With transition-state theory on HSE06-D3(BJ)//r2SCAN+rVV10, we obtain for the reaction Si-H* + Si2Cl6 → Si-Si(SiCl3)Cl2* + HCl (ligand exchange on a hydrogen-ended surface; SiCl3 = trichlorosilyl) on H-saturated Si(100)-(2×1) dimer surface, one H per dimer atom (1.18 nm² cell) (remark: not checked against measurements) a log₁₀ of the first-order rate constant for reaction from the adsorbed state, in s⁻¹, at 300 °C of -2.8 and a log₁₀ of the first-order rate constant for reaction from the adsorbed state, in s⁻¹, at 400 °C of -0.5.
Calculations on the gas-phase reaction YCl2(NEt2) → YCl2 + NEt2 with PBE0-D3(BJ) (remark: not checked against measurements) yield a ΔH$_{diss}$(298 K) of the bond of 356.7 kJ mol⁻¹ and a ΔS of reaction at T = 298 K and p = 1 bar of 177 J/(mol K).
With RPBE on r2SCAN geometries, we obtain for Si impurity in dititanium nitride (P4$_2$/mnm, no. 136) (rich limits set by the pure elements or spontaneous vacancies, ignoring other compounds) (remark: the same calculation in r2SCAN missed its lab check) an activation energy for Ti-vacancy-mediated diffusion at equilibrium under Ti-rich conditions, referenced to the most stable site of 7.03 eV and an equilibrium E$_a$ for Ti-vacancy-assisted diffusion from the ground-state site, N-rich of 3.31 eV.
Calculations on the etch step (*Ge)GeF3 + HF(g) → *GeH + GeF4(g) (HF breaking the last Ge-Ge back bond; once the site has reacted with 2 HF) on (111)-oriented germanium in which every top surface atom carries one H atom (1.25 nm² cell) with HSE06-D3(BJ)//r2SCAN+rVV10 (remark: its k-points omit Γ, so the gap may be too wide; may include the relief of strain in an etched pit; other bonds change too; the product probably lies well above its usual form) yield a theoretical electronic band gap of the thin slab model at the end of the step, including surface states, with any evolved gas removed of 1.79 eV, a highest occupied eigenvalue of the reacted slab, referenced to the vacuum level, with no gas-phase products present of -4.84 eV and a position of the slab's lowest empty electronic level after the step and loss of any gaseous product (vacuum level set to zero) of -3.05 eV.
Calculations on near-interface Si dangling bond (back bonds: 2 Si, 1 O) in a HfO$_2$/SiO$_2$/Si(001) stack (0.6 Å into the Si from interface 1, the upper (001) face of Si against SiO2, total charge 0, reaction: Si-H → bare Si + H on a nearby anion) with r2SCAN + harmonic transition-state theory (remark: one path at one site in one model; the products have a lower arrangement; only H's modes are counted; no tunnelling; the same calculation in HSE06 missed its lab check) yield a k$_H$/k$_D$ for the reverse reaction at 125 °C of 1.3 and a k$_H$/k$_D$ for the reverse reaction at 400 °C of 1.3.
Calculations on gas-phase negative ion formation via e⁻ + IrO$_2$H → Ir(O)H⁻ + O with B2GP-PLYP-D3(BJ)//ωB97X-D3(BJ) (remark: not checked against measurements) yield a thermochemical threshold E$_{th}$(0 K) of 4.21 eV.
With HISS, we obtain for H interstitial in amorphous In-Ga-O (In:Ga = 1:1) (remark: a learned potential made the glass; not checked against measurements; in r2SCAN it would probably ionise first at some sites) a site-to-site standard deviation of the lowest H hopping barrier, metal-to-metal hops, q = -1 of 0.33 eV.
With r2SCAN+rVV10, we obtain for Ca-doped antipolar orthorhombic Pbca HfO$_2$ with 3.12% Ca on the cation sites and 1.56% charge-compensating O vacancies on the O sites (clamped to the polar phase's (111) plane at 0% biaxial strain, in its own lowest orientation, one quasi-random Hf31CaO63 cell) (remark: not checked against measurements) a theoretical band gap E$_g$ (counting any defect levels) of 4.29 eV.
Calculations on MoO2Cl2 adsorbed on a full inhibitor layer of 3-hexyne (bound by hexyne → C6H9* + ½ H2; 3.4 per nm²) on bare W(110) surface (1.48 nm² cell) with rev-vdW-DF2//r2SCAN+rVV10 (remark: not checked against measurements) yield a non-dissociative adsorption energy (negative if bound) of -0.51 eV.
With optB88-vdW//rev-vdW-DF2, we obtain for CHNH$_2$* → CNH$_2$* + H* on Al/Ni-terminated NiAl(110) (remark: the same calculation in rev-vdW-DF2 missed its lab check) an E$_a$ from the adsorbed reactant of 1.05 eV.
Calculations on a Zn atom (bonded to 4 O; 3.89 Å from the defect) at an O vacancy (charge 0; the missing O was bonded to 2 In and 1 Ga; nearest metals In at 1.9 Å, In at 2.0 Å, Ga at 2.9 Å, Zn at 3.9 Å and Zn at 4.0 Å) in reduced-density amorphous InGaZnO$_4$ (ρ = 5.53 g cm⁻³) with r2SCAN meta-GGA (remark: such values missed their lab check; a learned potential made the glass) yield a ⁶⁷Zn NMR quadrupolar coupling parameter C_Q of -7.2 MHz and an asymmetry parameter of the nuclear quadrupole interaction of 0.60.
Calculations on *Ti(C$_2$H$_5$)Br$_3$ → *TiBr$_3$ + *C$_2$H$_5$ on the Al-terminated (110) facet of Al$_3$Ti with RPBE//rev-vdW-DF2 (remark: this method puts whole depositions too far uphill; the program warned about an electronic state) yield an energy of reaction with all species adsorbed separately of -0.09 eV.
With r2SCAN meta-GGA, we obtain for the $\mathrm{Si_{Ga}}$-$\mathrm{Vac_{Ga}}$ complex in gallium phosphide (in the lowest form on its migration path) (remark: not checked against measurements) a relaxation volume for q = -2, E$_F$ at the VBM of -16.4 Å3 and a charge-state -2 relaxation volume, Fermi level pinned to the conduction band edge of -10.3 Å3.
With RPBE ΔSCF on r2SCAN+rVV10 geometries, we obtain for a surface Mo atom (bonded to 2 O and 10 Mo, and to C of the adsorbate; 0.9 Å below the adsorbate-free surface's top heavy atom) beside intact adsorbed hexafluoroacetylacetone (enol) on Mo(110)-(2×1) with 0.5 ML of O in threefold hollow sites (coverage 0.89 per nm²) (remark: its lab check passed, but had no case like this; at best metastable, as a reacted form is lower) an E$_B$(Mo 3d5/2) (E$_F$ = 0, calibrated to one experimental line) of 228.25 eV and a ΔBE(Mo 3d5/2) vs. the substrate peak of 0.36 eV.
Calculations on the reaction C4H10O3P* + H2O → BuPO3H2 + OH* at a full inhibitor layer of butylphosphonic acid (bound by BuPO3H2 + OH* → PC4H10O3* + H2O; 3.3 per nm²) on a-HfO$_2$ with an OH site density of 6.7 sites/nm² (1.19 nm² cell, gas at 10 Pa) with transition-state theory on ωB97M-V//r2SCAN+rVV10 (remark: r2SCAN+rVV10 missed its lab check on layers' densities and losses; one patch of a glass that a learned potential made) yield an Arrhenius activation energy for product desorption into the gas phase at 250 °C of 2.34 eV and a log10 of the desorption rate constant of the gaseous product in s⁻¹ at 250 °C of -1.2.
With scalar-relativistic LDA, we obtain for the isolated neutral Ar–Ca diatomic system (lowest electronic state found, relative to the separate atoms) (remark: not checked against measurements) a V(r = 1.1 Å) of 63.33 eV, a V(r = 1.2 Å) of 45.21 eV, a V(r = 1.3 Å) of 32.00 eV, a V(r = 1.4 Å) of 22.70 eV, a V(r = 1.5 Å) of 16.01 eV and a V(r = 1.6 Å) of 11.17 eV.
With PBEsol on r2SCAN geometries, we obtain for slip by 1/2[1-10] on (111) in ZnTe (F-43m) (in the shuffle set, under 2% tensile biaxial strain in the plane) (remark: not checked against measurements) a γ$_{us}$ (normal relaxation only) of 741 mJ/m².
Calculations on Si-Br bond scission by HF in the halogen-etched Si model cluster Si(SiH$_3$)$_3$-Br in water (3 further explicit waters, etchant at 1 mol/L, associative path) with DLPNO-CCSD(T)/CBS//B3LYP-D4 plus ωB97M-V/SMD solvation (remark: this method missed its lab check; no saddle was found, so a constrained structure stands in for it) yield a relative free energy of TS2 at 25 °C (Si-Br cleavage, separated reactants taken as zero) of 50.6 kJ mol⁻¹.
With r2SCAN ΔSCF on r2SCAN+rVV10 geometries, we obtain for a surface N atom (bonded to 2 H, and to Si of the adsorbate; accepting an H bond from N, donating an H bond to N; 1.0 Å above the adsorbate-free surface's top heavy atom) beside reacted SiF2 (turned into F2H2NSi (with NH2 from the slab, on Si)) on β-Si$_3$N$_4$(0001) slab terminated by 6.0 NH$_2$ and 6.0 NH per square nanometer of surface (coverage 0.67 per nm²) (remark: its lab check passed, but had no case like this; other products may be lower) a N 1s BE (vs. E$_{vac}$ of the adsorbate-free surface, one-point calibration to experiment) of 402.62 eV, a ΔBE(N 1s) vs. the substrate peak of 2.20 eV, an initial-state contribution to the substrate-referenced nitrogen 1s binding-energy shift of 1.16 eV and a final-state relaxation term in BE(N 1s) − BE(substrate N 1s) of 1.04 eV.
Calculations on oxygen vacancy in amorphous Ga–Zn–O (Ga:Zn = 1:1) (162-atom sample no. 6) with HISS + transition-state theory with r2SCAN prefactors (remark: a learned potential made the glass; not checked against measurements) yield a common logarithm of the defect's diffusion coefficient in cm² s⁻¹, charge state +2, 100 °C of -24.1, a common logarithm of the defect's diffusion coefficient in cm² s⁻¹, charge state +2, 200 °C of -19.4, a common logarithm of the defect's diffusion coefficient in cm² s⁻¹, charge state +2, 300 °C of -16.4 and a common logarithm of the defect's diffusion coefficient in cm² s⁻¹, charge state +2, 400 °C of -14.4.
With a mean-field microkinetic model on r2SCAN+rVV10//rev-vdW-DF2 (worse than guessing on published processes), we obtain for thermal-mode ALD of Mo$_3$Si, step 1 MoO$_2$Cl$_2$, step 2 SiH$_3$Cl, on the Si-terminated Mo$_3$Si(110) growth surface (doses: 10 Pa for 2 s then 100 Pa for 10 s, with 5 s purges) (remark: this model missed its lab check; some by-products' volatility is assumed; saturation is unsure, as dense layers rebuild the surface; no growth of Mo3Si, with solid SiO2 favoured; that may be false, as this functional puts deposition too far uphill) a net growth per cycle of molybdenum at a deposition temperature of 100 °C of 0.00 atoms/nm², a net growth per cycle of silicon at a deposition temperature of 100 °C of 0.00 atoms/nm², a net growth per cycle of molybdenum at a deposition temperature of 200 °C of 0.00 atoms/nm², a net growth per cycle of silicon at a deposition temperature of 200 °C of 0.00 atoms/nm², a net growth per cycle of molybdenum at a deposition temperature of 300 °C of 0.00 atoms/nm² and a net growth per cycle of silicon at a deposition temperature of 300 °C of 0.00 atoms/nm².
Calculations on the reaction Ti(N(CH3)2)(NH2)(Cp)* → Ti(N(CH3)2)Cp(NH)* + H* on N/Ti-terminated TiN(100) with RPBE//rev-vdW-DF2 yield an E$_a$ from the adsorbed reactant of 0.98 eV.
Calculations on B2 BeCu with r2SCAN + Boltzmann transport with electron-phonon scattering (remark: this method missed its lab check on Hall coefficients for a constant mean free path) yield an initial slope dρ_H/dB of the ordinary Hall resistivity at 295 K (negative if electron-like) of 0.354 ×10⁻¹⁰ m³/C and a phonon-limited μ$_H$(295 K) of 9.2 cm2/V·s.
Calculations on Ge on Al's site next to interstitial N in wurtzite AlN (P63mc) (in its lowest form at each charge) with HSE06 hybrid DFT (remark: not checked against measurements) yield a (0/2-) thermodynamic transition level above the valence band edge of 4.50 eV, a pressure coefficient of the energy separation from the VBM up to the (0/-2) level of 11 meV/GPa and a pressure coefficient of the energy separation from the (0/-2) level up to the CBM of 32 meV/GPa.
Calculations on gaseous PbOF⁺ (singlet, cation of: fluorooxolead) with r2SCAN-D4//ωB97X-D3(BJ) (remark: a ground state's spin is unsure) yield a singlet–triplet electronic energy gap (E$_T$ − E$_S$) of 0.08 eV.
Calculations on the metathesis reaction TiI4 + AlH3 → TiHI3 + AlH2I in the gas phase with collision-limit rate theory on ωB97M-V//ωB97X-D3(BJ) (remark: not checked against measurements; no saddle was found, and the real rate may be far lower; a second search found a slower path, over a saddle) yield a decadic logarithm of an upper limit on the reaction rate constant in cm³ per molecule per second at 100 °C in the high-pressure limit of -9.4, a decadic logarithm of an upper limit on the reaction rate constant in cm³ per molecule per second at 200 °C in the high-pressure limit of -9.3, a decadic logarithm of an upper limit on the reaction rate constant in cm³ per molecule per second at 300 °C in the high-pressure limit of -9.3 and a decadic logarithm of an upper limit on the reaction rate constant in cm³ per molecule per second at 400 °C in the high-pressure limit of -9.3.
With r2SCAN on r2SCAN+rVV10 geometries, we obtain for a surface O atom (bonded to H and Si, and to Al of the adsorbate; donating an H bond to O; level with the adsorbate-free surface's top heavy atom) beside intact adsorbed Al2Cl6 on α-cristobalite SiO$_2$(101) slab with single (Q3) silanols at a coverage of 4.9 nm⁻² (coverage 0.61 per nm²) (remark: partly dissociated, with a bond stretched by over 18%; at best metastable, as a reacted form is lower) a Q$_{Bader}$ of O (ground state) of -1.55 e and a Bader charge on O in the core-hole state, including the charge of the hole of -0.94 e.
With r2SCAN+rVV10//rev-vdW-DF2, we obtain for the reaction SiH2F* → SiH2* + F* on Si-terminated C49-TiSi2(021) (axes a < c < b) (remark: not checked against measurements) an energy of reaction with all species adsorbed separately of -0.03 eV.
With RPBE on rescaled rev-vdW-DF2 geometries, we obtain for Pt substituting for one Rh atom 4.5 Å beneath the stepped Rh(211) surface (remark: the same calculation in rev-vdW-DF2 missed its lab check on pure metals) a reaction energy ΔE for host + Pt(s) → Pt-substituted host + Rh(s) of -0.06 eV.
With r2SCAN+rVV10, we obtain for wurtzite-structure AlN containing 16.7 at.% magnesium and 16.7 at.% zirconium relative to total cations ((0001) film at +3% biaxial strain, one quasi-random Al32Mg8Zr8N48 cell) a mean BEC of N perpendicular to c of -2.70 e and a Z*$_{33}$(N), mean, with axis 3 along c of -2.97 e.
Calculations on an adlayer of atomic O on Co/Si-terminated CoSi2(110) (1.21 nm² cell) with harmonic free energies on optB88-vdW//rev-vdW-DF2 (remark: not checked against measurements; rough, and ignores reactions; a lower bound, as no denser layer was counted) yield a θ$_{eq}$(200 °C, 10 Pa O$_2$) of 19.8 per nm², a θ$_{eq}$(300 °C, 10 Pa O$_2$) of 19.8 per nm² and a θ$_{eq}$(400 °C, 10 Pa O$_2$) of 19.8 per nm².
Calculations on R3m InGaZnO$_4$ with 25% of the Ga atoms replaced by Hf (3.1×10²¹ cm⁻³) (crystal with Ga and Zn in separate layers, periodic array of neutral dopants, at the undoped r2SCAN lattice, no spin-orbit coupling) with LAK on r2SCAN geometries (remark: not checked against measurements) yield a rigid-band E$_F$ − E$_{CBM}$ of the pure host at equal electron concentration of 1.952 eV and a Fermi-level DOS of the undoped crystal in the rigid-band approximation (RBA) at the same electron density n of 3.4e+21 per eV per cm³.